Formula & Space group & Functional & Result \\
\hline
cesium lead mercury fluoride Cs$_{2}$PbHgF$_{6}$ & Fm$\bar{3}$m & DFT-r2SCAN & bulk modulus 15 GPa \\
barium nickel ruthenium arsenide BaNiRuAs$_{2}$ & P4/nmm & DFT-r2SCAN & magnetization M 0.00 μB per atom \\
Be5P4N10 & P-4 & DFT-PBE & E$_{f}$ -0.79 eV per atom \\
CsYW2O8 & P-3m1 & DFT-HSE06 & magnetization M 0.00 μB per atom \\